Simulation summary

Calculations on Lu2Re2C3 (C2/m) with r2SCAN yield a density of 13.08 g/cm³, a mean distance to the nearest neighbour of 2.105 Å, a lattice constant a of 11.02 Å, a lattice constant b of 3.223 Å, a lattice constant c of 5.647 Å and a β of the conventional cell of 106.4 °.
Calculations on CdY2Cu2 (P4/mbm) with r2SCAN+D3(BJ) yield a volume of 21 Å³/atom.